Computed values

[PBEsol+D3(BJ)] Na3LiH4 (space group Pm-3m) (remark: doubtful: the cell and its end members may not have kept one structure): energy of mixing ΔE_mix (reference states: LiH and NaH, both in space group Fm-3m) = 46.67 meV atom⁻¹